Computed values

When the reaction Mo(PF)* → Mo* + PF* on Mo(110) is calculated with r2SCAN+rVV10//rev-vdW-DF2 (remark: the same calculation in rev-vdW-DF2 missed its lab check), the activation barrier from the adsorbed reactant is 0.83 eV.